DFT results

Calculations on the (11-20) surface of TaNbC2 [P-6m2] (3.7 Å film) with PBEsol yield a surface energy of 2.36 J/m^2.
With PBE+D3+U, we obtain for a (10$\bar{1}$0)-oriented surface of zincite (zinc monoxide) (8.4 Å thick) (remark: doubtful: it includes the strain energy of another functional's geometry) a surface energy of 1.22 J/m^2.
With optB88-vdW, we obtain for an AgCu$_{2}$Al$_{3}$(100) slab [C2] (6.8 Å thick) (remark: doubtful: it includes the strain energy of another functional's geometry) a surface energy of 0.70 J/m^2.
Calculations on a LiC(010) slab [Immm] (9.6 Å thick) with PBEsol yield a surface energy of 0.92 J/m^2.
Calculations on a PdNiSi$_{2}$(010) slab [Pmc2$_{1}$] (11.7 Å thick) with PET-MAD-S 1.6 (machine-learned potential) yield a surface energy of 1.86 J/m^2.
Calculations on a CdZn$_{2}$Se$_{3}$(10$\bar{1}$0) slab [P6$_{3}$mc] (3.5 Å thick) with PBE (remark: doubtful: it includes the strain energy of another functional's geometry) yield a surface energy of 0.27 J/m^2.
With PET-OMat-S (machine-learned potential), we obtain for the (110) surface of Fe4Ni [I4/m] (4.5 Å film) a surface energy of 2.56 J/m^2.
Calculations on the (100) surface of Cd2Hg2ZnS5 [Imm2] (6.1 Å film) with PBEsol yield a surface energy of 0.39 J/m^2.
With MACE-MPA-0 (machine-learned potential), we obtain for the (11-20) surface of TiCu [P-6m2] (7.9 Å film) a surface energy of 1.50 J/m^2.
With PBE+D3(BJ), we obtain for a (010)-oriented surface of strontium magnesium tetrafluoride (SrMgF$_{4}$) [Cmc2$_{1}$] (22.1 Å thick) (remark: doubtful: it includes the strain energy of another functional's geometry) a surface energy of 0.53 J/m^2.
Calculations on a FeB-type zirconium monosilicide(010) slab (3.8 Å thick) with PET-OMat-S (machine-learned potential) yield a surface energy of 1.84 J/m^2.
With r2SCAN, we obtain for a B1 cadmium(II) sulfide(110) slab (9.5 Å thick) (remark: doubtful: it includes the strain energy of another functional's geometry) a surface energy of 0.79 J/m^2.
With SevenNet-l3i5 (machine-learned potential), we obtain for the (10-10) surface of L11 NiCu [R-3m] (5.7 Å film) a surface energy of 1.81 J/m^2.
Calculations on the (001) surface of WMoC [P21212] (12.0 Å film) with PET-MAD-S 1.6 (machine-learned potential) yield a surface energy of 3.43 J/m^2.
With PBE, we obtain for a WNbO$_{4}$(010) slab [Cmmm] (3.5 Å thick) (remark: doubtful: it includes the strain energy of another functional's geometry) a surface energy of 1.21 J/m^2.
With PBE+rVV10L, we obtain for a Pb$_{2}$SSe(11$\bar{2}$0) slab [R$\bar{3}$m] (8.5 Å thick) (remark: doubtful: it includes the strain energy of another functional's geometry) a surface energy of 0.44 J/m^2.
Calculations on the (100) surface of Si2CGe [Pmn21] (8.5 Å film) with PBEsol yield a surface energy of 1.19 J/m^2.
Calculations on a CdHgZnSe$_{3}$(11$\bar{2}$0) slab [P3m1] (8.4 Å thick) with PBEsol yield a surface energy of 0.26 J/m^2.
With PBE, we obtain for a (001)-oriented surface of iron trigallide (FeGa$_{3}$) [P4$_{2}$/mnm] (16.5 Å thick) (remark: doubtful) a surface energy of 1.72 J/m^2.
With PBEsol, we obtain for a MoRu(11$\bar{2}$0) slab [P$\bar{6}$m2] (6.9 Å thick) a surface energy of 3.06 J/m^2.
Calculations on a NiAg(11$\bar{2}$0) slab [P$\bar{6}$m2] (5.5 Å thick) with EAM (force field) yield a surface energy of 1.21 J/m^2.
Measurements on TiO2 (brookite, Pbca) find a mean surface energy of 1 J/m² (calorimetry). With WC, we obtain for the (010) surface of brookite TiO2 [Pbca] (4.6 Å film) (remark: doubtful: it includes the strain energy of another functional's geometry) a surface energy of 0.90 J/m^2.
With SevenNet-0 (machine-learned potential), we obtain for a cubic argentous oxide(111) slab [Pn$\bar{3}$m] (8.1 Å thick) a surface energy of 0.47 J/m^2.
Calculations on a TiPtCuAl$_{3}$(010) slab [Amm2] (5.5 Å thick) with PBE yield a surface energy of 1.76 J/m^2.
With PBEsol, we obtain for a Ba$_{2}$P(10$\bar{1}$1) slab [R$\bar{3}$m] (15.6 Å thick) a surface energy of 0.39 J/m^2.
Calculations on the (001) surface of Li2MnCoAs2 [P-4m2] (12.4 Å film) with LDA (remark: doubtful: it includes the strain energy of another functional's geometry) yield a surface energy of 0.44 J/m^2.
Calculations on the (11-20) surface of 2H-AgCoO2 [P63/mmc] (7.1 Å film) with r2SCAN yield a surface energy of 1.71 J/m^2.
With PBE, we obtain for a Pd$_{2}$GeSi(100) slab [Pmn2$_{1}$] (5.2 Å thick) (remark: doubtful: it includes the strain energy of another functional's geometry) a surface energy of 1.21 J/m^2.
Calculations on a (10$\bar{1}$0)-oriented surface of cesium cadmium tribromide (CsCdBr$_{3}$) [P6$_{3}$/mmc] (6.6 Å thick) with PBEsol yield a surface energy of 0.08 J/m^2.
Experiment gives Cu (Fm-3m) a mean surface energy of 1.78 J/m². With EAM (force field), we obtain for a fcc copper(111) slab (8.2 Å thick) a surface energy of 1.24 J/m^2.
Calculations on the (010) surface of CrSb2 [Pnnm] (13.8 Å film) with r2SCAN (remark: not the ground state; doubtful: it includes the strain energy of another functional's geometry) yield a surface energy of 0.81 J/m^2.
Calculations on a rock-salt scandium monocarbide(001) slab [Fm$\bar{3}$m] (18.5 Å thick) with WC (remark: doubtful: it includes the strain energy of another functional's geometry) yield a surface energy of 1.50 J/m^2.